Computed values

crystal  symmetry  system  method  result
ordered Mg0.2Zn0.8  C2/m, No. 12  -  PBEsol  lattice parameter a 8.676 Å; b 4.053 Å; c lattice constant 6.107 Å
Li1 O2 Ru1  Pnnm, No. 58  -  r2SCAN  lattice parameter a 4.977 Å; b 5.089 Å; c lattice constant 2.748 Å; mass density 6.681 g/cc; mean NN distance 2.052 Å; average distance from Li to its 6 nearest neighbors 2.060 Å
Mn1 Ti2 V2  Fmmm, No. 69  -  r2SCAN  lattice parameter a 4.308 Å; b 4.312 Å; c lattice constant 15.10 Å; mass density 5.981 g/cc; mean NN distance 2.521 Å; average distance from Mn to its 8 nearest neighbors 2.577 Å
anti-CdI2-type tantalum hemicarbide  -  iridium dopant on a tantalum site (Ir_{Ta}), 5.56% Ir  r2SCAN  lattice parameter a 3.105 Å; c lattice constant 4.910 Å; ⟨d_NN⟩ (dopant site, 3-fold coordination) 2.213 Å; change in cell volume per atom -1.010 %